Formula; Space group; Theory; Mean electron effective mass [electron masses]
Al₆P₅As; #25; r2SCAN; 0.31